r²SCAN gives complex of one oxygen vacancy and 2 fluorine atoms near the a-ZrO₂/a-Al₂O₃ interface (0.1 Å into the amorphous Al2O3 from interface 1) (remark: one site in one model; shallow levels aren't counted; includes a wider rearrangement of the stack; its depth differs with its charge) a stable charge state at the a-ZrO₂ VBM of 1 e and a stable defect charge for the Fermi level at the bottom of the conduction band of amorphous ZrO₂ of 0.00 e.
HSE06 gives an O vacancy with added N near the interface of amorphous ZrO2 on amorphous SiO2 (1.2 Å into the amorphous ZrO2 from interface 1) (remark: one site in one model; shallow levels aren't counted; the defect moves or rebonds away from this site; includes a wider rearrangement of the stack; a more oxidized form may be more stable) a stable charge state at the a-ZrO₂ VBM of 5 e and a stable defect charge for the Fermi level at the bottom of the conduction band of amorphous ZrO₂ of -1 e.